r2SCAN molecular dynamics predicts that the Al PKA in Al1 N1 (space group P63mc) (wurtzite phase, 97.2 eV PKA bonded to 4 N, 192 atoms, T = 0 K, launched ~3° off [10-10] and 59° off the vector to a bonded neighbor, aimed to miss the N atom 3.6 Å ahead by 0.5 Å, one MD run) has a primary knock-on atom (PKA) kinetic energy Ek at a simulation time of 3.42 fs of 91.95 eV, a primary knock-on atom (PKA) kinetic energy Ek at a simulation time of 4.72 fs of 88.89 eV, a primary knock-on atom (PKA) kinetic energy Ek at a simulation time of 7.4 fs of 78.98 eV, a primary knock-on atom (PKA) kinetic energy Ek at a simulation time of 10.73 fs of 49.51 eV, a primary knock-on atom (PKA) kinetic energy Ek at a simulation time of 16.26 fs of 24.62 eV and a primary knock-on atom (PKA) kinetic energy Ek at a simulation time of 24.11 fs of 15.06 eV.
r2SCAN molecular dynamics gives the As PKA in ordered In0.5Ga0.5As (zinc blende, CuAu-type order, NN shell 2 Ga + 2 In, N = 144 atoms, 0 K, recoil direction d = [-1, 0.89, 0.53] at 12° to the nearest bond, impact parameter 0.5 Å w.r.t. the Ga atom 2.4 Å ahead, one trajectory, E_recoil = 10.9 eV) a primary knock-on atom (PKA) kinetic energy Ek at a simulation time of 60.41 fs of 0.96 eV, a primary knock-on atom (PKA) kinetic energy Ek at a simulation time of 92.69 fs of 0.14 eV, a primary knock-on atom (PKA) kinetic energy Ek at a simulation time of 140.48 fs of 0.94 eV, a primary knock-on atom (PKA) kinetic energy Ek at a simulation time of 199.79 fs of 0.02 eV, a primary knock-on atom (PKA) kinetic energy Ek at a simulation time of 304.79 fs of 0.40 eV and a primary knock-on atom (PKA) kinetic energy Ek at a simulation time of 454.79 fs of 0.06 eV.
r2SCAN molecular dynamics gives the P PKA in In1 P1 (space group F-43m) (one 15.7 eV recoil event along [-0.08 -1 -0.75] in a 144-atom cell at 0 K, 4-fold coordinated by In, launched 33° from the vector to a bonded neighbour, initial line of flight passing 0.7 Å from the P atom 4.1 Å ahead) a primary knock-on atom (PKA) kinetic energy Ek at a simulation time of 436.54 fs of 0.44 eV, a primary knock-on atom (PKA) kinetic energy Ek at a simulation time of 650.5 fs of 0.67 eV and a primary knock-on atom (PKA) kinetic energy Ek at a simulation time of 976.59 fs of 0.11 eV.
r2SCAN molecular dynamics predicts that the B PKA in B1 N1 (hexagonal BN structure, bonded to 3 N, 192-atom cell at 0 K, at r2SCAN+rVV10's lattice, kicked about 3° off [11-20], 33° from pointing at a bonded neighbour, on a line that passes 0.1 Å from the B atom 2.5 Å ahead, one trajectory after a recoil of 81 eV) has a primary knock-on atom (PKA) kinetic energy Ek at a simulation time of 257.54 fs of 0.58 eV.
r2SCAN molecular dynamics predicts that the F PKA in Al1 F3 (α-AlF3, CN = 2 (Al), 176 atoms, 0 K, knock-on ~3° off a bond direction, heading into the bonded neighbour, 3° from the closest bond, θc = 124°, miss distance 0.1 Å to the Al atom 1.8 Å in front, one MD run with 56.3 eV PKA energy) (remark: the pseudopotentials are a few % off in the closest collision) has a primary knock-on atom (PKA) kinetic energy Ek at a simulation time of 30.42 fs of 2.07 eV, a primary knock-on atom (PKA) kinetic energy Ek at a simulation time of 45.33 fs of 0.93 eV, a primary knock-on atom (PKA) kinetic energy Ek at a simulation time of 68.13 fs of 0.24 eV, a primary knock-on atom (PKA) kinetic energy Ek at a simulation time of 102.16 fs of 1.23 eV, a primary knock-on atom (PKA) kinetic energy Ek at a simulation time of 151.21 fs of 0.09 eV and a primary knock-on atom (PKA) kinetic energy Ek at a simulation time of 227.48 fs of 0.15 eV.
r2SCAN molecular dynamics predicts that the Mo PKA in Mo1 S2 (2H polytype, 6-fold S-coordinated, 150-atom supercell at 0 K, r2SCAN+rVV10 lattice constants, recoil along [1 -0.71 -0.29 -0.73], 24° from the nearest bond direction, impact parameter 1.0 Å to the S atom 2.2 Å ahead, single trajectory at a 20.6 eV recoil) has a primary knock-on atom (PKA) kinetic energy Ek at a simulation time of 764.65 fs of 0.04 eV.